Computed values

1. monoclinic ZrO2, technetium-for-zirconium substitution (Tc(Zr)), charge +2, spin 1/2, about C1 symmetry, nucleus: O with 1 Tc at 1.86 Å and 2 Zr at 2.26 to 2.29 Å, 1.86 Å from the atom with the most spin: HSE06 hybrid DFT principal ¹⁷O hyperfine value (smallest in size) 7.53 MHz, principal ¹⁷O hyperfine value (middle in size) 12.0 MHz, principal ¹⁷O hyperfine value (largest in size) -30.6 MHz, core-polarization part of the isotropic ¹⁷O hyperfine coupling 7.23 MHz
2. α-Al2O3 [R-3c], Hf on Al's site next to a vacancy of O, charge -2, spin 1/2, about C1 symmetry, nucleus: O with 4 Al at 1.86 to 2.03 Å, 3.39 Å from the atom with the most spin: HSE06 hybrid DFT principal ¹⁷O hyperfine value (smallest in size) -42.8 MHz, principal ¹⁷O hyperfine value (middle in size) -43.0 MHz, principal ¹⁷O hyperfine value (largest in size) -57.4 MHz, core-polarization part of the isotropic ¹⁷O hyperfine coupling 3.06 MHz
3. monoclinic HfO2 [P21/c, no. 14], pair made of an aluminum-for-hafnium substitution and a tantalum-for-hafnium substitution (Al(Hf)–Ta(Hf)), charge -1, spin 1/2, about C1 symmetry, nucleus: O with 1 Ta at 2.02 Å and 2 Hf at 2.09 to 2.12 Å, 2.02 Å from the atom with the most spin: HSE06 hybrid DFT principal ¹⁷O hyperfine value (smallest in size) -2.13 MHz, principal ¹⁷O hyperfine value (middle in size) 5.97 MHz, principal ¹⁷O hyperfine value (largest in size) 7.82 MHz, core-polarization part of the isotropic ¹⁷O hyperfine coupling 0.42 MHz